DFT results

crystal & symmetry & case & method & remark & relative energy vs. Cm ordering [meV/atom] \\
\hline
triclinic Ga$_2$Te$_2$ClBr & P-1, No. 2 & P-1 site ordering, fraction of unlike pairs = 100% & rVV10 & - & -0.368 \\
monoclinic ordered Mg$_{0.5}$Hg$_{0.5}$Se & Cc, No. 9 & - & PET-OMAD-S (machine-learned potential) & - & 0.213 \\
Sn2S3Se & P-1 & - & MACE-MPA-0+D3(BJ) (machine-learned potential) & - & -3.536 \\
PbTaNbO6 & P-1 & P-1 order with 67% unlike pairs & sX-LDA & doubtful: it includes the strain energy of another functional's geometry & -0.227 \\
triclinic ordered Mo$_{0.25}$W$_{0.75}$Rh$_2$ & P-1, No. 2 & - & MACE-MPA-0 (machine-learned potential) & - & 0.270 \\
triclinic Sn$_3$Ge$_3$SeS$_3$Te$_2$ & P1, No. 1 & P1 site ordering, fraction of unlike pairs = 38% & HSE06 & doubtful: it includes the strain energy of another functional's geometry & 0.992 \\
monoclinic In$_4$AlP$_3$SbAs & Cc, No. 9 & P1 site ordering, fraction of unlike pairs = 100% & LDA & doubtful: it includes the strain energy of another functional's geometry & 0.179 \\
orthorhombic BaNa$_2$GeSSe$_3$ & Cmc2$_1$, No. 36 & - & mBEEF & doubtful: it includes the strain energy of another functional's geometry & 3.333 \\
triclinic Sn$_2$BiSbTe$_5$ & P1, No. 1 & P1 site ordering, fraction of unlike pairs = 67% & PBEsol & - & 0.464 \\
Ag2CdGeSSe3 & Amm2, #38 & - & HSE06 & - & 2.376 \\
monoclinic ordered SiS$_{0.5}$Se$_{1.5}$ & C2/m, No. 12 & C2/m site ordering, fraction of unlike pairs = 50% & LDA & doubtful: it includes the strain energy of another functional's geometry & 0.346 \\
Ni2Pd2Au3In2 & P-1 & P-1 order with 57% unlike pairs & r2SCAN+rVV10 & doubtful: it includes the strain energy of another functional's geometry & -4.924 \\